Simulation summary

According to DFT (LDA), intermetallic CoAg (P4/nmm) has an elastic stiffness constant C$_{12}$ of 102.0 GPa, an elastic stiffness constant C$_{13}$ of 149.2 GPa, an elastic stiffness constant C$_{33}$ of 209.3 GPa, an elastic stiffness constant C$_{44}$ of 75.29 GPa, a largest atomic spin magnetic moment of 1.577 μB and a magneto-crystalline anisotropy energy per atom (positive values indicate an easy axis) of -0.108 meV atom⁻¹. According to vdW-DF3-opt1, Ag2CuAu2 (I4mm) has a formation enthalpy of -0.01 eV/atom. At the LAK level, Nb2TaVPb4Sb4 (I4mm) shows a DOS near E$_F$ (about ±0.4 eV) of 0.401 states/eV per atom, a spin polarisation in the vicinity of the Fermi level of -1.25 % and a largest atomic spin magnetic moment of 2.232 μB. According to DFT-HSE06, U$_2$BiN$_2$ (uranium bismuth nitride) (I4/mmm) (+1.6% (001) biaxial strain) has a total magnetic moment per atom of 0.67 μ_B/atom. At the MACE-MPA-0 (machine-learned potential) level, Cd$_2$SnPbP$_3$As (P1) (remark: without LO-TO splitting) shows an ω$_{max}$(Γ) of 296 cm^-1. At the rVV10 level, CAl4Cl6O (R3m) shows an average electron effective mass of 1.58 m0. According to DFT-HSE06, AlGaS2Te (Pmm2) (remark: doubtful) has an average electron effective mass of 0.49 m0. At the DFT-PBEsol level, Ca$_3$RuS$_6$ (calcium ruthenium sulfide) (R$\bar{3}$c) shows a DOS near E$_F$ (about ±0.4 eV) of 0.617 states/eV per atom.